Task: estimate the r²SCAN+rVV10 result for the ligand transfer F* + HCl → Cl* + HF, which hands Cl to a top Sc atom (originally bonded to 6 F) on ScF3(100) at its sixfold site (1.62 nm² cell).
Answer: length of the Cl–Sc bond formed in the reaction, in the product geometry 2.31 Å